Calculated properties

Si2Te3 in C2/m by r2SCAN+rVV10 -> magnetic moment per atom 0.00 Bohr magnetons per atom
orthorhombic NaCrTi2O6 in Cmmm, orthorhombic by r2SCAN+U -> magnetic moment per atom 0.00 Bohr magnetons per atom
NaLiLu2O4 in R-3m by hybrid DFT (HSE06) -> magnetic moment per atom 0.00 Bohr magnetons per atom
HfGeS in I4/mmm by DFT (r2SCAN) -> magnetic moment per atom 0.00 Bohr magnetons per atom
hexagonal HfTiNbB6 in P-6m2, hexagonal by DFT (r2SCAN) -> magnetic moment per atom 0.00 Bohr magnetons per atom
monoclinic CsCd2Se3 in P2_1, monoclinic by r2SCAN+rVV10 -> magnetic moment per atom 0.00 Bohr magnetons per atom
monoclinic Li4Re5N10 in Cm, monoclinic by DFT (r2SCAN) -> magnetic moment per atom 0.00 Bohr magnetons per atom
rhombohedral MgReO3 in R3c, rhombohedral by DFT (r2SCAN) -> magnetic moment per atom 0.00 Bohr magnetons per atom
rhombohedral Mg2HfZrN4 in R-3m, rhombohedral by hybrid DFT (HSE06) -> magnetic moment per atom 0.00 Bohr magnetons per atom
monoclinic FeH2B2O5 in Cm, monoclinic by r2SCAN+U -> magnetic moment per atom 0.00 Bohr magnetons per atom
rhombohedral Sn2C8(P2O7) in R-3, rhombohedral by r2SCAN+rVV10 -> magnetic moment per atom 0.00 Bohr magnetons per atom
antiperovskite Nd3PbN in Pm-3m, cubic by DFT (PBE) (remark: 4f moments left out) -> magnetic moment per atom 0.00 Bohr magnetons per atom
rhombohedral KNaCu4P2 in R3m, rhombohedral by hybrid DFT (HSE06) -> magnetic moment per atom 0.00 Bohr magnetons per atom
KTi(SO4)2 in C2/m by r2SCAN+U (remark: the magnetic order is undecided) -> magnetic moment per atom 0.00 Bohr magnetons per atom
tetragonal VMo4AlB2 in I4/mcm, tetragonal by DFT (r2SCAN) -> magnetic moment per atom 0.00 Bohr magnetons per atom
hexagonal ReB2 in P6/mmm, hexagonal by DFT (r2SCAN) -> magnetic moment per atom 0.00 Bohr magnetons per atom
YF3 in Cmcm by DFT (PBE) -> magnetic moment per atom 0.00 Bohr magnetons per atom
monoclinic NaMnHO in Cc, monoclinic by DFT (r2SCAN) -> magnetic moment per atom 0.00 Bohr magnetons per atom
EuMg2NbN4 in Fmm2 by DFT (r2SCAN) -> magnetic moment per atom 0.75 Bohr magnetons per atom
triclinic CuCr2O4(SO4)2 in P-1, triclinic by DFT (r2SCAN) -> magnetic moment per atom 0.06 Bohr magnetons per atom
tetragonal RbTl4F5 in I4/m, tetragonal by HSEsol -> magnetic moment per atom 0.00 Bohr magnetons per atom
Sc(BF4)F2 in I-4 by DFT (r2SCAN) -> magnetic moment per atom 0.00 Bohr magnetons per atom
TaNi2Zn in Fm-3m by DFT (r2SCAN) -> magnetic moment per atom 0.00 Bohr magnetons per atom
Na2ZnCo2O5 in C2/m by DFT (r2SCAN) -> magnetic moment per atom 0.00 Bohr magnetons per atom
tetragonal Ti4VSiSb2 in I4/mcm, tetragonal by DFT (r2SCAN) -> magnetic moment per atom 0.00 Bohr magnetons per atom
NaTlF2 in P4/mmm by DFT (r2SCAN) -> magnetic moment per atom 0.00 Bohr magnetons per atom
orthorhombic Y4Ir in Pbcm, orthorhombic by DFT (r2SCAN) -> magnetic moment per atom 0.19 Bohr magnetons per atom
double perovskite Ca2CoReO6 by DFT (PBE) -> magnetic moment per atom 0.00 Bohr magnetons per atom
tetragonal BiAsO4 in I4_1/amd, tetragonal by r2SCAN+rVV10 -> magnetic moment per atom 0.00 Bohr magnetons per atom
Ba2MgF6 in Fm-3m by r2SCAN0 -> magnetic moment per atom 0.00 Bohr magnetons per atom
orthorhombic LiIO4 in Cmmm, orthorhombic by DFT (r2SCAN) -> magnetic moment per atom 0.00 Bohr magnetons per atom
CaBr2 in C2/c by DFT (r2SCAN) -> magnetic moment per atom 0.00 Bohr magnetons per atom